First-principles data

With r2SCAN with HSE06 band edges, we obtain for a Li dopant on a Zn site (LiZn) in ordered Mg₀.₅Zn₀.₅O (space group R3̄m) (optimal growth conditions for forming the defect) (remark: further charges may be stable) a formation energy with Fermi level in mid gap of -0.47 eV.
With RPA+ on r2SCAN's orbitals, we obtain for migration of the P interstitial in rock salt MgO (1- charge state) (remark: this method missed its lab check) a migration barrier (in all three dimensions) of 1.26 eV.